DFT results

With r²SCAN with HSE06's shift, we obtain for a-In₁₇Sn₉Se₇₄ (at.%) (remark: a learned potential made the glass; this method failed a lab check: Tauc gap, between like materials) a calculated Tauc gap of 1.072 eV.